Computed values

| formula | space group | theory | result |
|---|---|---|---|
| Sc5MgAs6 | C2/m | r2SCAN | mean imaginary dielectric constant ε₂ due to interband transitions at wavelengths of 800 to 2500 nm 13 |
| CaCu₃Co₄O₁₂ | Im3̄ | r2SCAN+U | K0 214 GPa |
| KCr3Se3 | P63/m | r2SCAN | principal component of the electric field gradient at the potassium site 0.66 ×10²¹ V/m²; asymmetry parameter η of the K EFG tensor 0.00; K quadrupolar coupling constant CQ (absolute value) 0.966 MHz; maximum potassium nuclear quadrupole resonance (NQR) frequency 0.483 MHz; principal component of the electric field gradient at the chromium site 2.82 ×10²¹ V/m²; asymmetry parameter η of the Cr EFG tensor 0.83 |
| Cu₈As | I4/mmm | r2SCAN | intensity reflection coefficient at 450 nm 58 %; intensity reflection coefficient at 550 nm 59 %; intensity reflection coefficient at 633 nm 70 %; intensity reflection coefficient at 650 nm 73 % |
| Ti₂RuPt | Cmcm | r2SCAN | number of 3d electrons per titanium atom in filled states 2.8; occupied Ti 3d band center relative to the Fermi level -2.57 eV; number of 4d electrons per ruthenium atom in filled states 7.4; occupied Ru 4d band center relative to the Fermi level -2.82 eV; number of 5d electrons per platinum atom in filled states 8.8; occupied Pt 5d band center relative to the Fermi level -4.50 eV |
| KCa2CeBr8 | P2/m | r2SCAN+U | me* at 3° from [101̄] 30 mₑ |
| Mg₅InAl₂ | I4/mcm | r2SCAN | dNN(Al–Al) 2.61 Å; minimum Mg–Al interatomic distance 2.84 Å; minimum Mg–In interatomic distance 3.01 Å |
| SrZn4Sn3 | P4/mmm | r2SCAN | N_4d(EF) of Sr in states/(eV·Sr atom) 0.22; N_3d(EF) of Zn in states/(eV·Zn atom) 0.011; N_5s(EF) of Sn in states/(eV·Sn atom) 0.034; N_5p(EF) of Sn in states/(eV·Sn atom) 0.46 |
| Y₂AuAl₃ | Cm | r2SCAN | minimum Au–Al interatomic distance 2.59 Å; dNN(Al–Al) 2.65 Å; minimum Y–Al interatomic distance 3.09 Å; minimum Y–Au interatomic distance 3.10 Å |
| Li2Pb9(P4O13)2(P2O7)2 | P-1 | r2SCAN + SOC | VB spin splitting 0.00 meV; spin-splitting parameter α of the valence band 0.00 eV Å; conduction-band spin splitting 0.00 meV; linear spin-splitting coefficient of the conduction band 0.00 eV Å |
| Nb3SBr3Cl4 | P3m1 | r2SCAN+rVV10 | CBM effective mass 3.20 mₑ |
| TlNiIO₆ | P312 | r2SCAN | number of 6s electrons per thallium atom in filled states 0.8; occupied Tl 6s band center relative to the Fermi level -6.45 eV; number of 6p electrons per thallium atom in filled states 0.7; occupied Tl 6p band center relative to the Fermi level -4.79 eV; number of 3d electrons per nickel atom in filled states 8.2; occupied Ni 3d band center relative to the Fermi level -1.55 eV |
| diopside-type CaMgGe₂O₆ | - | r2SCAN | shear modulus of elasticity 52.8 GPa; tensile modulus 135 GPa; ν 0.27; ρ 4.15 g cm⁻³; inverse volume compressibility 90.0 GPa; Ranganathan–Ostoja-Starzewski anisotropy index 0.76 |
| Pt₂Cu₅ | C2/m | r2SCAN | ħω_p (intraband, unscreened) 5.71 eV; unscreened plasma energy (minimum over polarisation directions) 5.47 eV; LSPR quality factor −ε′/ε″ (λ = 633 nm) 0.54; fraction of incident sunlight absorbed by an opaque specimen 32 %; visible light transmittance of a 10 nm film 26 %; width of the hyperbolic region 0.00 eV |
| Cs₂YbFe(CN)₆ | Fm3̄m | HSE06 | calculated smallest valence-to-conduction band separation at the same k-point 2.60 eV; calculated band gap including spin-orbit coupling 1.97 eV; calculated lowest direct energy gap with spin–orbit effects 2.00 eV |
| ZrCo₅P₂ | Immm | r2SCAN | logarithmic derivative of the magnetic moment with respect to volume 13.9; inverse volume compressibility 213 GPa |